We ran BEEF-vdW on Ti₃NbCo₈ in Cm, monoclinic and found that its electronic DOS in a window of about ±0.4 eV centered on the Fermi energy is 1.448 states/eV per atom.

When BaLaO in P4/nmm, tetragonal is calculated with r2SCAN meta-GGA (remark: doubtful: it relaxed to a cell whose proportions differ from the given one's by over 8%), the electronic DOS in a window of about ±0.4 eV centered on the Fermi energy is 1.088 states/eV per atom.

We ran r2SCAN meta-GGA on Ni substituting for Pd (next to 6 In and 3 U) in UPdIn in P-62m (16.7% Ni) and found that its electronic DOS in a window of about ±0.4 eV centered on the Fermi energy is 1.116 states/eV per atom, its spin polarization P close to the Fermi level is 53.69 %, its total spin moment ms of the cell is 15.58 μ_B and its maximum local spin moment is 2.475 μ_B.

We ran HISS on the Au_Pt defect (13-fold site) in Mg₅Pt₆Al in Immm, orthorhombic (1-in-12 replacement) and found that its electronic DOS in a window of about ±0.4 eV centered on the Fermi energy is 0.162 states/eV per atom.

When a neutral Ca-on-Al antisite (next to 2 Al and 4 Ir) in Ca2Ir2Al3 in C2/m (28-atom cell) is calculated with HSE06 hybrid DFT, the electronic DOS in a window of about ±0.4 eV centered on the Fermi energy is 0.387 states/eV per atom.

When Pt substituting for Ni (next to 6 Al and 7 Ni) in Ni5Al3 in Cmmm (1 in 20) is calculated with HSE06 hybrid DFT, the electronic DOS in a window of about ±0.4 eV centered on the Fermi energy is 0.293 states/eV per atom.

When the Hg_Au defect (next to 2 Au and 4 Pt) in Ba₂Pt₅Au₅ in Pmmm, orthorhombic (doped with 20% mercury) is calculated with HSE06 hybrid DFT, the electronic DOS in a window of about ±0.4 eV centered on the Fermi energy is 0.270 states/eV per atom.

We ran r2SCAN meta-GGA on a neutral Pt-on-Mg antisite in Mg3Y3PtCuAl in P3 (27-atom cell) and found that its electronic DOS in a window of about ±0.4 eV centered on the Fermi energy is 0.654 states/eV per atom.

When the Sn_Al defect (3-fold site) in Ba₂Al in P-62m, hexagonal (doped with 16.7% tin) is calculated with r2SCAN meta-GGA, the electronic DOS in a window of about ±0.4 eV centered on the Fermi energy is 1.091 states/eV per atom.

When the Ni_Pd defect in PdAu₇ in Fm-3m, cubic (1-in-4 replacement) is calculated with DFT-LDA, the electronic DOS in a window of about ±0.4 eV centered on the Fermi energy is 0.358 states/eV per atom.

We ran HSEsol on a neutral Se-on-Sn antisite (site 1 of 3) in Sn5TeSe5 in P-1 (33-atom cell) and found that its electronic DOS in a window of about ±0.4 eV centered on the Fermi energy is 0.340 states/eV per atom.

We ran r²SCAN+rVV10 on the Ti_Ta defect in TaIr in I4₁/amd, tetragonal (1-in-18 replacement) and found that its electronic DOS in a window of about ±0.4 eV centered on the Fermi energy is 0.512 states/eV per atom.